| crystal | symmetry | system | theory | specific surface energy [J/m²] |
|---|---|---|---|---|
| Ni3AgAl4 | P4/mmm | (110) surface, 4.1 Å film | DFT-PBEsol | 1.60 |